compound & theory & remark & log10(k∞,max/s⁻¹) at 200 °C & log10(k∞,max/s⁻¹) at 300 °C & log10(k∞,max/s⁻¹) at 400 °C \\
\hline
the gas-phase reaction MoOF3 → MoOF2 + F & a collision-limit estimate on ωB97M-V//PBE0-D3(BJ) & not checked against measurements & -32.8 & -24.2 & -18.1 \\